First-principles data

## clean TiN(100), surface Ti atom (bonded to 5 N, and to C of the adsorbate; 0.1 Å above the adsorbate-free surface's top heavy atom) beside the adsorbed product of the step AlMe2(OiPr) → AlMe(OiPr)* + Me*, areal coverage of 0.86 per square nanometer
r²SCAN+rVV10 results
remark: the program warned about the relaxation's electronic state; the product may have lower forms
shortest bond length Ti-N: 2.08 Å
longest bond length Ti-N: 2.28 Å
bond length Ti-C (to the adsorbate): 2.17 Å